CCSD(T)//ωB97X-D3(BJ) run on the gas-phase dissociative electron attachment e⁻ + ZnCl → Zn + Cl⁻ (remark: not checked against measurements) finished: reaction threshold energy from thermochemistry at 0 K = -1.42 eV